Computed values

LDA predicts that Li2 S3 Si1 (space group Cc, #9) has a mean electron effective mass of 0.47 electron masses.

WC predicts that Cu2 Ni2 Rh1 Ti1 (space group P-4m2, #115) (2/2 superlattice) has a volume of 12.0 Å³ per atom.

LDA predicts that Al4 Co4 Ga1 Ge1 (space group P-3m1, #164) (2/2 superlattice) has a density of states within about 0.4 eV of the Fermi level of 0.675 states/eV per atom.

GGA-PBEsol predicts that TiRh4ZnCdAl (space group P4mm) (2 + 2 superlattice) has a volume of 14.1 Å³ per atom.